Simulation summary

[PBE] MgBr2, sheet: theoretical direct band gap = 4.913 eV